Simulation summary

| formula | symmetry | system | method | remark | result |
|---|---|---|---|---|---|
| CdSe | F-43m | (110) surface, 19.5 Å slab, relaxed in the 1×1 cell, cut between atomic planes 2.17 Å apart, with Cd and Se outermost on both sides, for the Se atom 2.39 Å below the outermost atom | DFT-r2SCAN | - | outward displacement from the ideal bulk position -0.04 angstrom; displacement parallel to the surface from the ideal bulk site 0.00 angstrom; q_Bader -0.80 e; closest Se-Cd contact 2.6 angstrom |
| zircon (ZrSiO4) | - | yttrium at the zirconium position (YZr), net spin 1 μB at charge 0 and 0 μB at charge -1 | HISS | such values missed their lab check | effective phonon frequency ħΩ for charge state 0 in the 0/-1 configuration coordinate diagram 35 meV; reorganization energy in charge state -1, from the optimized geometry of charge state 0 1.79 eV; dimensionless Huang–Rhys coupling constant S for the defect relaxing in charge state -1 from its charge 0 geometry 41; effective phonon frequency ħΩ for charge state -1 in the 0/-1 configuration coordinate diagram 40 meV; free-to-bound emission linewidth at 0 K (electron capture in charge state 0) 0.68 eV |
| amorphous ternary oxide containing indium and gallium in a mole ratio of 2 to 1 | - | O atom (bonded to 2 In and 1 Ga; 3.45 Å from the defect) at interstitial H (charge +1; as a hydroxyl; nearest metals In at 2.3 Å, Ga at 2.4 Å, Ga at 2.7 Å, In at 3.0 Å and In at 3.2 Å) | DFT-r2SCAN | not checked against measurements; a learned potential made the glass; without the cell's charged background, about 0.2 eV higher per unit of positive charge; with the core hole its sign may differ | initial-state O 1s core-level binding energy shift relative to the O average in the defect-free film 0.01 eV; O 1s binding energy shift without final-state effects, relative to the same atom in the absence of the defect 0.16 eV |
| gaseous TeCl | - | name: tellurium monochloride | binary-encounter-Bethe (BEB) theory on G0W0 levels//ωB97X-D3(BJ) | not checked against measurements | total electron ionization cross section at 10 eV 0.393 Å²; total electron ionization cross section at 12 eV 1.15 Å²; total electron ionization cross section at 15 eV 2.69 Å²; total electron ionization cross section at 20 eV 4.92 Å²; total electron ionization cross section at 30 eV 7.54 Å²; total electron ionization cross section at 50 eV 9.03 Å² |
| OH-terminated α-cristobalite SiO2(101), 4.9 single SiOH/nm² | - | reaction O-SbBr2* + H2O → O-SbBr(OH)* + HBr (co-reactant's ligand exchange; following O-H* + SbBr3 → O-SbBr2* + HBr; the grafted Sb is bonded to one O of the surface), 1.63 nm² cell | r²SCAN+rVV10 | - | net Bader charge of the reacting Sb atom at the saddle point 1.84 e; net Bader charge of the reacting Br atom at the saddle point -0.35 e |
| vacant As site near the interface of Al2O3 with As-terminated In0.5Ga0.5As(001) | - | 1.1 Å into the In0.5Ga0.5As from interface 1, the upper As-terminated (001) face of In0.5Ga0.5As against Al2O3, at a site bonded to 1 Al + 1 Ga + 1 In | HISS | one site in one model; one charge is only metastable; not converged with the cell's size; a charge may be bound only by the small cell; the same calculation in HSE06 missed its lab check | E_t − E_v (+1/0), In0.5Ga0.5As 1.15 eV |
| tetragonal NbAl3 | I4/mmm, tetragonal | D022 structure, in uniaxial strain normal to (001), lateral lattice held | RPBE | - | true stress in tension at 1.2% strain 3.03 GPa; true stress in tension at 3% strain 7.21 GPa; true stress in tension at 6% strain 13.2 GPa; true stress in tension at 9% strain 18.1 GPa; true stress in tension at 12% strain 21.9 GPa; true stress in tension at 15% strain 24.7 GPa |
| 3C-SiC | F-43m | B on Si's site next to a vacancy of Si, 3C polytype, charge -1, spin 1, about Cs symmetry, nucleus: B with 4 C at 1.66 to 1.79 Å, part of the defect, 4.96 Å from the atom with the most spin | r²SCAN on HSE06 geometries | the ground state is unsure; may be spin-contaminated | Voronoi spin population of the atom 0.011 electrons |
| tetragonal Ta | P4_2/mnm, tetragonal | one boron atom captured by a single vacancy, the lowest of the inequivalent Ta sites, B next to 10 Ta | DFT-r2SCAN | rough, from a coarse k-mesh | defect relaxation volume -11.4 Å³ |
| fluorine-on-oxygen substitutional defect in amorphous indium-gallium-zinc oxide (In:Ga:Zn molar ratio of 2:1:2) | - | at an O site originally bonded to Zn at 2.03 Å, Zn at 2.08 Å, In at 2.11 Å, In at 2.25 Å | DFT-HSE06 | a learned potential made the glass; not checked against measurements; one site in one model; includes a lasting rearrangement of the glass | Fermi level, counted upwards from the conduction band minimum, at which the ion takes two electrons and parts into a neutral O vacancy and a distant ion (charge +1) 0.68 eV |
| single Nb_Si defect 5.1 Å beneath the Si-terminated PtSi(011) surface | - | axes b < a < c | rev-vdW-DF2 | - | height of Nb relative to the top atomic plane of the clean surface -5.03 angstrom; off-site displacement of Nb 0.45 angstrom; shortest d(Nb–Pt) 2.54 angstrom; shortest d(Nb–Si) 2.81 angstrom; Bader charge on Nb 1.41 e; maximum host-atom displacement 0.65 angstrom |
| In on Ta's site in amorphous Ta40W35Si25 | - | mean over sites | RPBE on r²SCAN geometries | not checked against measurements; a learned potential made the glass; only 2 sites gave a value | substitutional energy with respect to bulk indium and bulk tantalum 2.00 eV |
| freestanding (100)-oriented tetragonal Hf0.5Zr0.5O2 (P42/nmc) thin film with a thickness of 8 cation layers | - | indexed on a 3.6 × 3.6 × 5.2 Å cell, Hf and Zr in alternate planes, with 3 × (O replaced by 2 F) on each face per 37 Å² cell | r²SCAN+rVV10 | not checked against measurements; it may have no barrier to the lower form; only metastable; the k-mesh can miss a band edge | E_vac − E_CBM on the side where the vacuum level is lower 5.14 eV |
| cubic InAl3As4 | P-43m, cubic | iron at the indium position (FeIn), an ordered alloy | r²SCAN with HSE06 band edges | this method missed its lab check | q_max (stable charge states) 0.00 e; lowest stable charge state -1 e |
| CHC* decomposition to CH* + C* on Mo/Si-terminated MoSi2 (110) of the tetragonal polymorph | - | - | optB88-vdW//rev-vdW-DF2 | the same calculation in rev-vdW-DF2 missed its lab check | forward activation barrier from the adsorbed reactant 1.14 eV |
| reactant complex of the gas-phase oxidative addition Cu(acac) + SiH2Cl2 → CuH(SiHCl2)(acac) | - | singlet; acac: acetylacetonate | ωB97X-D3(BJ) | - | r_Si–H (bond cleaved in the reaction) 1.47 angstrom; Mayer bond order of the reaction's scissile Si–H bond 0.95; Cu-Si bond distance (bond that forms during the reaction) 3.23 angstrom; bond order (Mayer) of the Cu–Si bond formed on going from reactants to products 0.00; Cu-H bond distance (bond that forms during the reaction) 3.86 angstrom; bond order (Mayer) of the Cu–H bond formed on going from reactants to products 0.00 |